Computed values

According to DFT (r2SCAN), one impact of a neutral 50 eV Ar atom on bare Mo(110) (incident along the normal, aimed at a point 0.1 Å from the highest Mo atom, on a line that passes 0.10 Å from Mo at the top and 1.47 Å from Mo 2.1 Å below the top, slab at 0 K) (remark: not checked against measurements; not converged with the k-mesh; one trajectory, not a mean) has a post-impact energy of the relaxed slab and all species leaving it, kinetic energy excluded, with respect to the original slab and the isolated projectile of 2.97 eV. At the DFT (r2SCAN) level, one impact of a neutral 25 eV Ar atom on clean Si(100)-p(2×2) asymmetric-dimer surface after addition of 10.2 Cl/nm² (incident along the normal, on a line that passes 1.95 Å from Cl 1.1 Å below the top and 1.75 Å from Si 4.3 Å below the top, slab at 0 K) (remark: not checked against measurements; a longer run might end differently; one trajectory, not a mean) shows a post-impact energy of the relaxed slab and all species leaving it, kinetic energy excluded, with respect to the original slab and the isolated projectile of 0.93 eV. According to DFT (r2SCAN), one impact of a neutral 5 eV O atom on adsorbate-free Cu(111) (incident along the normal, on a line that passes 0.71 Å from Cu at the top and 1.90 Å from Cu at the top, slab at 0 K) (remark: not checked against measurements; one trajectory, not a mean) has a residual energy change of the relaxed slab with the O and everything it emitted, at rest, versus the pristine slab and the isolated projectile of -4.37 eV. At the RPBE on r2SCAN geometries level, one impact of a neutral 25 eV Xe atom on Cl:Si$_{0.5}$Ge$_{0.5}$(100)-2×1 with one terminal Cl on each of the two atoms of every dimer (incident along the normal, aimed at a point 0.1 Å from the highest Si atom, on a line that passes 0.64 Å from Cl 1.9 Å above the top and 0.10 Å from Si at the top, slab at 0 K) (remark: not checked against measurements; one trajectory, not a mean) shows a post-impact energy of the relaxed slab and all species leaving it, kinetic energy excluded, with respect to the original slab and the isolated projectile of 5.23 eV. According to DFT (r2SCAN), one impact of a neutral 35 eV Ar atom on GaN(0001), with three Cl for every four top Ga atoms (incident along the normal, aimed at a point 0.1 Å from the middle of the widest gap between the top atoms, on a line that passes 0.89 Å from Ga 0.1 Å below the top and 0.96 Å from N 0.7 Å below the top, slab at 0 K) (remark: not checked against measurements; a longer run might end differently; one trajectory, not a mean; too near zero to tell its sign) has a post-impact energy of the relaxed slab and all species leaving it, kinetic energy excluded, with respect to the original slab and the isolated projectile of 0.01 eV. According to DFT (r2SCAN), one impact of a neutral 25 eV Cl atom on monolayer of MoS2 (incident along the normal, on a line that passes 1.44 Å from S at the top and 1.89 Å from S at the top, slab at 0 K) (remark: not checked against measurements; a longer run might end differently; one trajectory, not a mean) has a residual energy change of the relaxed slab with the Cl and everything it emitted, at rest, versus the pristine slab and the isolated projectile of -0.70 eV. According to DFT (r2SCAN), one impact of a neutral 15 eV Ar atom on clean amorphous Al$_{2}$O$_{3}$ surface (incident along the normal, aimed at a point 0.1 Å from the highest atom, which is O, on a line that passes 0.10 Å from O at the top and 1.49 Å from Al 0.5 Å below the top, slab at 0 K) (remark: not checked against measurements; one trajectory, not a mean; a learned potential made the glass) has a post-impact energy of the relaxed slab and all species leaving it, kinetic energy excluded, with respect to the original slab and the isolated projectile of 1.88 eV. At the r2SCAN+rVV10 on r2SCAN geometries level, one impact of a neutral 15 eV Ar atom on initially bare W(110), after adding 14.2 F per nm² (incident along the normal, aimed at a point 0.1 Å from the middle of the widest gap between the top atoms, on a line that passes 1.92 Å from F 1.6 Å above the top and 1.74 Å from F 1.2 Å above the top, slab at 0 K) (remark: not checked against measurements; one trajectory, not a mean) shows a post-impact energy of the relaxed slab and all species leaving it, kinetic energy excluded, with respect to the original slab and the isolated projectile of 0.60 eV. According to RPBE on r2SCAN geometries, one impact of a neutral 25 eV Ar atom on α-cristobalite SiO2(101) with 2.4 OSiMe3 and 2.4 OH per nm² (incident along the normal, on a line that passes 1.79 Å from H 0.4 Å above the top and 1.19 Å from H 0.1 Å below the top, slab at 0 K) (remark: not checked against measurements; a longer run might end differently; one trajectory, not a mean) has a post-impact energy of the relaxed slab and all species leaving it, kinetic energy excluded, with respect to the original slab and the isolated projectile of 0.42 eV. At the DFT (r2SCAN) level, one impact of a neutral 5 eV O atom on reconstructed bare β-Si$_{3}$N$_{4}$(0001) (incident along the normal, on a line that passes 1.78 Å from N 0.8 Å below the top and 0.46 Å from Si 1.9 Å below the top, slab at 0 K) (remark: not checked against measurements; one trajectory, not a mean) shows a residual energy change of the relaxed slab with the O and everything it emitted, at rest, versus the pristine slab and the isolated projectile of -3.12 eV. According to RPBE on r2SCAN geometries, one impact of a neutral 25 eV N atom on bare monoclinic HfO2(-111) (incident along the normal, on a line that passes 0.80 Å from O 1.2 Å below the top and 1.59 Å from Hf 1.2 Å below the top, slab at 0 K) (remark: not checked against measurements; one trajectory, not a mean) has a residual energy change of the relaxed slab with the N and everything it emitted, at rest, versus the pristine slab and the isolated projectile of -1.62 eV.